Simulation summary

We ran r2SCAN with spin-orbit coupling in second variation on Li2TcI6 (C2/m, no. 12) and found that its orbital contribution μL to the moment of the most magnetic atom in r²SCAN is 0.086 Bohr magnetons.
We ran r2SCAN+U on Co8O(PO4)4Cl3 (P1, no. 1) and found that its ΔEf is -1.84 eV atom⁻¹.
We ran r2SCAN+U on KFe2F7 (I4/mmm) and found that its crystal density is 3.91 g/cc and its ΔE vs. competing phases is 88 meV atom⁻¹.
We ran PBE on Mg2PtCuIn2 (F222, no. 22) and found that its ΔEf is -0.34 eV atom⁻¹.
We ran PBE on CaCrF5 (C2/c) and found that its net magnetization is 0.00 μ_B/atom.
We ran r2SCAN on LaPO4 (lanthanum(III) phosphate) (I41/a, no. 88) and found that its crystal density is 5.23 g/cc, its ΔE vs. competing phases is 59 meV atom⁻¹ and its cohesive energy per atom is 6.35 eV atom⁻¹. Experimentally, LaPO4 (monazite, P21/c) has a density of 5.08 g/cm³ (calculated from cell).
We ran PBEsol on Si6C8N3F15 (P3, no. 143) and found that its crystal density is 2.14 g/cc.
We ran r2SCAN on NiWN2 (P63/mmc, no. 194) and found that its maximum magnetic moment on an individual atom is 1.51 Bohr magnetons and its energy change from FM to the most stable non-FM ordering is -32 meV per magnetic atom.
When LiThF5 (P212121) is calculated with r2SCAN, the net magnetization is 0.00 μ_B/atom.
We ran r2SCAN+rVV10 on TlBO2 (thallium(I) metaborate) (P21, no. 4) and found that its shear modulus G is 12 GPa and its Young's modulus (Y) is 30 GPa.
We ran r2SCAN+U on AlCrO3 (R32, no. 155) and found that its crystal density is 4.63 g/cc and its ΔE vs. competing phases is 18 meV atom⁻¹.
We ran DD-r2SCANH with spin-orbit coupling on CsCl5 (I4/mmm) and found that its lowest direct band-to-band transition energy minus band gap in DD-r2SCANH is 0.00 eV.
When W11B4P4 (P-4m2) is calculated with r2SCAN, the crystal density is 14.77 g/cc, the ΔE vs. competing phases is 164 meV atom⁻¹, the cohesive energy per atom is 6.81 eV atom⁻¹ and the total DOS at the Fermi energy is 0.40 per eV per atom.
We ran r2SCAN on Na2LiNiH6 (Fm-3m) and found that its Fermi-level DOS projected onto H s states is 0.052 per eV per atom of any kind.
We ran r2SCAN on RbBaNb2S6 (P-3m1, no. 164) and found that its ΔEf is -1.52 eV atom⁻¹.
We ran r2SCAN+rVV10 on TlZnF3 (Pm-3m) and found that its ΔEf is -2.38 eV atom⁻¹.
When MgH2 (magnesium dihydride) (Fm-3m, no. 225) is calculated with HSE06, the calculated band-gap energy is 0.00 eV.
We ran r2SCAN+U on SrSmFeO4 (Aem2, no. 39) and found that its ΔEf is -2.90 eV atom⁻¹.
When EuAlSiN3 (Cc, no. 9) is calculated with r2SCAN, the maximum magnetic moment on an individual atom is 6.75 Bohr magnetons, the net magnetization is 1.12 T and the energy change from FM to the most stable non-FM ordering is 4 meV per magnetic atom.
We ran PBE on HfCoGa (Pnma, no. 62) and found that its net magnetization is 0.00 μ_B/atom.
We ran PBE on RhReO2Cl4 (C2/m, no. 12) and found that its crystal density is 4.09 g/cc, its ΔE vs. competing phases is 105 meV atom⁻¹ and its cohesive energy per atom is 4.11 eV atom⁻¹.
When LiCr2VO6 (R3, no. 146) is calculated with r2SCAN, the net magnetization is 0.00 μ_B/atom.
When TiNb4Si3 (I4/mcm, no. 140) is calculated with PBE, the ΔEf is -0.68 eV atom⁻¹.
We ran HSE06 on β-Zn2V2O7 (C2/m) and found that its calculated direct band gap is 3.81 eV.
When Li2InIO6 (R3, no. 146) is calculated with PBE, the cell volume per atom is 12.1 A^3/atom.
When UWN2 (Pnma) is calculated with r2SCAN, the crystal density is 15.20 g/cc, the cohesive energy per atom is 6.83 eV atom⁻¹ and the total DOS at the Fermi energy is 0.55 per eV per atom.
When CuCrF5 (C2/c, no. 15) is calculated with r2SCAN, the maximum magnetic moment on an individual atom is 2.33 Bohr magnetons, the net magnetization is 0.00 T and the energy change from FM to the most stable non-FM ordering is -29.6 meV per magnetic atom.
When ScSnSeSCl (Pnma) (no spin) is calculated with PBE, the crystal density is 3.76 g/cc and the cohesive energy per atom is 4.21 eV atom⁻¹.
We ran r2SCAN+U on LiAgCr2O4 (P-3m1) and found that its maximum magnetic moment on an individual atom is 2.41 Bohr magnetons, its net magnetization is 0.00 T and its energy change from FM to the most stable non-FM ordering is -21 meV per magnetic atom.
When CaPt2Ge2 (P4/nmm, no. 129) is calculated with r2SCAN, the crystal density is 10.20 g/cc, the cohesive energy per atom is 5.07 eV atom⁻¹ and the total DOS at the Fermi energy is 0.42 per eV per atom.
We ran r2SCAN on AcNiSn (Pnma, no. 62) (nonmagnetic calculation) and found that its shear modulus G is 29.4 GPa and its Young's modulus (Y) is 76.3 GPa.
When KLi5O3 (Pmma, no. 51) is calculated with PBE, the crystal density is 1.71 g/cc and the cohesive energy per atom is 3.58 eV atom⁻¹.